First-principles data

cleavage of SiH₂Cl₂* into SiH₂Cl* + Cl* on a TaSi₂(101̄2) slab terminated by Si and pre-covered by 3.9 N(CH₃)₂ per nm², supercell area of 1.53 nm²
functional: rev-vdW-DF2
remark: the layer rearranges into a higher form than its reference, and a lower one may exist; further bonds break past the saddle
Si–Cl distance in the transition state, breaking bond: 2.44 Å
magnitude of the imaginary frequency at the transition state in the rigid-slab approximation: 104 cm-1
net Bader charge on the adsorbate in the activated complex: -1.10 e
ZPE correction to the forward barrier: -0.10 eV

surface reaction SiH₃Cl(ads) → SiH₃(ads) + Cl(ads) on Ni/Si-terminated NiSi(111) initially covered with CH₂CHCH₂ at 1.7 per nm², supercell area of 1.16 nm²
functional: rev-vdW-DF2
Si–Cl distance in the transition state, breaking bond: 2.38 Å
magnitude of the imaginary frequency at the transition state in the rigid-slab approximation: 61 cm-1
net Bader charge on the adsorbate in the activated complex: -0.30 e
ZPE correction to the forward barrier: -0.02 eV

bond scission in SiClN(CH₃)₂* yielding SiN(CH₃)₂* + Cl* on Si-terminated HfSi(210) (axes chosen so that b < c < a)
functional: rev-vdW-DF2
Si–Cl distance in the transition state, breaking bond: 2.73 Å
magnitude of the imaginary frequency at the transition state in the rigid-slab approximation: 89 cm-1
net Bader charge on the adsorbate in the activated complex: -0.79 e
ZPE correction to the forward barrier: -0.03 eV

elementary step SiCl₄* → SiCl₃* + Cl* on the Si termination of CoSi₂(111) at 5.4 nm⁻² Co precoverage, supercell area of 1.12 nm²
functional: rev-vdW-DF2
remark: the program warned about an electronic state; the saddle is mainly another motion than the bond's breaking
Si–Cl distance in the transition state, breaking bond: 2.09 Å
magnitude of the imaginary frequency at the transition state in the rigid-slab approximation: 108 cm-1
net Bader charge on the adsorbate in the activated complex: -0.18 e
ZPE correction to the forward barrier: -0.02 eV

SiClF₂(ads) → SiF₂(ads) + Cl(ads) on Ti₅Si₃(0001) with mixed Si/Ti termination
functional: rev-vdW-DF2
remark: the program warned about an electronic state
Si–Cl distance in the transition state, breaking bond: 2.78 Å
magnitude of the imaginary frequency at the transition state in the rigid-slab approximation: 50 cm-1
net Bader charge on the adsorbate in the activated complex: -0.96 e
ZPE correction to the forward barrier: -0.02 eV